First-principles data

At the HISS level, a dangling bond on a Ga atom back-bonded to two Sb and one O, near the interface between Al2O3 and GaSb(001) terminated by Ga (0.2 Å into the GaSb from interface 1, the upper cation-terminated (001) face of GaSb against Al2O3, total charge 0, reaction: Ga• + H2O → Ga-OH + H) (remark: one path at one site in one model; the released atom ends up bonded, not free; the products have a lower arrangement; not checked against measurements) shows an energy of the final state with respect to the neutral dangling bond plus free H2O of -0.30 eV. According to HISS, a Ga DB backed by three N atoms near the interface of SiO2 with the polar faces of Al0.25Ga0.75N (0.6 Å into the Al0.25Ga0.75N from interface 1, the metal face, (0001), of Al0.25Ga0.75N against SiO2, total charge 0, reaction: Ga• + H2O → Ga-OH + H) (remark: one path at one site in one model; the released atom ends up bonded, not free; the end is hardly a minimum; the products have a lower arrangement; not checked against measurements) has an energy of the final state with respect to the neutral dangling bond plus free H2O of -0.31 eV.